Task: estimate the PBEsol on HSE06 geometries result for Co on Si's site in 3C-SiC [F-43m] (3C polytype, charge -2, spin 3/2, about Td symmetry).
Answer: total spin-up minus spin-down population of the C atoms 0.79 electrons, total spin-up minus spin-down population of the Co atoms 1.42 electrons and total spin-up minus spin-down population of the Si atoms 0.79 electrons